Calculations on a (1 0 0)-oriented surface of CuLuAs₂ [P4/nmm, tetragonal] (film 5.7 angstroms in thickness) with DFT-HSE06 yield a computed band gap of 0.00 eV.
With r²SCAN+SOC, we obtain for a neutral missing Zn atom (V_Zn) (site 2 of 2) in Zn₃AgPt₁₂ [P4/mmm, tetragonal] (cell size N_atoms = 32) a density of states within about 0.4 eV of the Fermi level of 0.765 states/eV per atom.
Calculations on a (001) surface slab of FeAs (~9 Å thick, outermost As replaced by Sb) with DFT-r2SCAN yield a magnetic moment of 0.99 μB/atom.
Calculations on a (0 0 1)-oriented surface of Sn₂Nb [I4/mmm, tetragonal] (film 9.3 angstroms in thickness) with DFT-r2SCAN yield a density of states within about 0.2 eV of the Fermi level of 0.557 states/eV per atom.
Calculations on a neutral missing Si atom (V_Si) (site 1 of 2) in SnSi₂Ge₃ [P4̄m2, tetragonal] (vs. pure elements, 24 atoms/cell) with rMS-RPBEl (remark: doubtful: it includes the strain energy of another functional's geometry) yield a formation energy of 2.71 eV.
With HSEsol, we obtain for a (0 0 1)-oriented surface of Ti₂TaO₆ [P4₂/mnm, tetragonal] (film 13.4 angstroms in thickness) a computed band gap of 0.00 eV.
Calculations on a neutral missing Ba atom (V_Ba) (site 2 of 2) in PdBaTe [P6̄m2, hexagonal] (vs. pure elements, 36 atoms/cell) with DFT-PBEsol yield a formation energy of 3.54 eV.
Calculations on a neutral Se vacancy (site 2 of 2) in Ge7S2Se2Te3 [Cm] (56-atom cell, from the pure elements) with DFT-PBEsol yield a formation energy of 2.57 eV.
With r²SCAN+SOC, we obtain for a (1 0 1)-oriented surface of CuAg₄ [I4/m, tetragonal] (film 10.0 angstroms in thickness) a work function of 3.99 eV.
With PET-OMat-S+D3(BJ) (machine-learned potential), we obtain for a neutral missing C atom (V_C) (site 2 of 6) in Si₂C₃ [Cm, monoclinic] (Si-rich limit, 50-atom supercell) a formation energy of 3.27 eV.
With HISS+SOC, we obtain for the (010) surface of Na2HOBr [P21/m] (5.6 Å film) a computed band gap of 5.12 eV.
With DFT (LDA), we obtain for the (10-10) surface of Ba2Pd6SiAs [R-3m] (7.7 Å film) an ionization potential of 3.50 eV.